Computed values

With the learned potential PET-OMat, at its own relaxed structure and not DFT's, we obtain for TbCu3Ge4 (R-3m) an equilibrium volume predicted by a machine-learned interatomic potential of 17.39 Å³/atom, an energy of formation from structural optimisation using only a machine-learning force field of -0.112 eV/atom and an energy above the hull after geometry optimization with a machine-learning force field alone of 210 meV/atom.